DFT results

compound & system & method & remark & E$_{a}$ from the adsorbed reactant [eV] \\
\hline
the reaction Si2Cl6* → 2 SiCl3* on Co/Si-terminated CoSi(100) precovered with 0.6 iPr-dad per nm² & 1.56 nm² cell, iPr-dad: 1,4-diisopropyl-1,4-diazabutadiene & rev-vdW-DF2 & this method missed its lab check on clean surfaces' barriers; an adsorbed state may be short-lived; the saddle is mainly another motion than the bond's breaking; further bonds break past the saddle & 0.17 \\